Computed values

With r2SCAN, we obtain for H_i in a-InGaZnO4 (quench rate 3 K/ps) (mean over O sites bonded to 1 Ga + 2 Zn) (remark: a learned potential made the glass; not checked against measurements) an energy referenced to the average over O sites, charge +1 of -0.21 eV.

Calculations on oxygen vacancy in amorphous In–Zn–O (In:Zn = 1:3) (mean over O sites bonded to 3 Zn) with r2SCAN (remark: a learned potential made the glass; not checked against measurements) yield an energy referenced to the average over O sites, charge +2 of -0.11 eV.

Calculations on hydrogen interstitial (H_i) in a-In-Ga-Zn-O with In:Ga:Zn = 3:1:2 (mean over O sites bonded to 3 In) with r2SCAN (remark: a learned potential made the glass; not checked against measurements) yield an energy referenced to the average over O sites, charge +1 of -0.25 eV.

With r2SCAN, we obtain for H_i in a-In-Zn-O (In:Zn = 1:1) (mean over O sites bonded to 1 In + 3 Zn) (remark: a learned potential made the glass; not checked against measurements) an energy referenced to the average over O sites, charge +1 of -0.04 eV.